| compound | space group | system | functional | result |
|---|---|---|---|---|
| monoclinic V4Rh3Ir2 | C2/m | 193Ir Mössbauer spectrum | r²SCAN | iridium quadrupole splitting Δ 1.37 mm/s; V_zz(Ir) 8.13 ×10²¹ V/m²; (V_xx − V_yy)/V_zz at the Ir site 0.76 |
| tetragonal VCrIr2 | P4/mmm | 193Ir Mössbauer spectrum | r²SCAN | iridium quadrupole splitting Δ 1.75 mm/s; V_zz(Ir) 11.3 ×10²¹ V/m²; (V_xx − V_yy)/V_zz at the Ir site 0.12 |
| rhombohedral SrIr3Ge7 | R-3c | 193Ir Mössbauer spectrum | r²SCAN | iridium quadrupole splitting Δ 1.15 mm/s; V_zz(Ir) 6.94 ×10²¹ V/m²; (V_xx − V_yy)/V_zz at the Ir site 0.66 |
| hexagonal Mg10Ag3Au3 | P-62m | 197Au Mössbauer spectrum | r²SCAN | gold quadrupole splitting Δ -0.64 mm/s; V_zz(Au) -6.01 ×10²¹ V/m²; (V_xx − V_yy)/V_zz at the Au site 0.22 |
| Mg4IrAu2 | R-3m | 193Ir Mössbauer spectrum | r²SCAN | iridium quadrupole splitting Δ -0.60 mm/s; V_zz(Ir) -3.89 ×10²¹ V/m²; (V_xx − V_yy)/V_zz at the Ir site 0.00 |
| orthorhombic RhPtAuIn | Pmmm | 197Au Mössbauer spectrum | r²SCAN | gold quadrupole splitting Δ -1.06 mm/s; V_zz(Au) -10.0 ×10²¹ V/m²; (V_xx − V_yy)/V_zz at the Au site 0.06 |
| orthorhombic MgRh2Ir | Cmmm | 193Ir Mössbauer spectrum | r²SCAN | iridium quadrupole splitting Δ 0.89 mm/s; V_zz(Ir) 5.37 ×10²¹ V/m²; (V_xx − V_yy)/V_zz at the Ir site 0.71 |
| hexagonal Ca2PdAuP2 | P-6m2 | 197Au Mössbauer spectrum | r²SCAN | gold quadrupole splitting Δ 4.92 mm/s; V_zz(Au) 46.4 ×10²¹ V/m²; (V_xx − V_yy)/V_zz at the Au site 0.00 |
| hexagonal Y3Mg3Ir2Ga | P-62m | 193Ir Mössbauer spectrum | r²SCAN | iridium quadrupole splitting Δ 2.04 mm/s; V_zz(Ir) 13.2 ×10²¹ V/m²; (V_xx − V_yy)/V_zz at the Ir site 0.00 |
| tetragonal La2Rh3IrAs4 | P-4m2 | 193Ir Mössbauer spectrum | r²SCAN | iridium quadrupole splitting Δ -2.45 mm/s; V_zz(Ir) -15.9 ×10²¹ V/m²; (V_xx − V_yy)/V_zz at the Ir site 0.00 |
| monoclinic Ca2MnIr2 | C2/c | 193Ir Mössbauer spectrum | r²SCAN | iridium quadrupole splitting Δ -3.28 mm/s; V_zz(Ir) -20.5 ×10²¹ V/m² |
| rhombohedral Sc4Ni2PtAu | R-3m | 197Au Mössbauer spectrum | r²SCAN | gold quadrupole splitting Δ -0.16 mm/s; V_zz(Au) -1.46 ×10²¹ V/m²; (V_xx − V_yy)/V_zz at the Au site 0.00 |
| tetragonal Sc2PdAu | P4/mmm | 197Au Mössbauer spectrum | r²SCAN | gold quadrupole splitting Δ -0.33 mm/s; V_zz(Au) -3.09 ×10²¹ V/m²; (V_xx − V_yy)/V_zz at the Au site 0.00 |
| monoclinic Pd3AuZn6 | P21/m | 197Au Mössbauer spectrum | r²SCAN | gold quadrupole splitting Δ -0.62 mm/s; V_zz(Au) -5.85 ×10²¹ V/m²; (V_xx − V_yy)/V_zz at the Au site 0.07 |
| monoclinic Ti8Nb2Ir | C2/m | 193Ir Mössbauer spectrum | r²SCAN | iridium quadrupole splitting Δ 0.71 mm/s; V_zz(Ir) 4.34 ×10²¹ V/m²; (V_xx − V_yy)/V_zz at the Ir site 0.64 |
| tetragonal Mg2Ir2Al | P4/mbm | 193Ir Mössbauer spectrum | r²SCAN | iridium quadrupole splitting Δ -1.42 mm/s; V_zz(Ir) -9.10 ×10²¹ V/m²; (V_xx − V_yy)/V_zz at the Ir site 0.26 |